Ni5In2Sn (space group #65); r²SCAN; Ni5In3–Ni5Sn3 mixing energy (Cmmm endmembers as reference) -8.237 meV per atom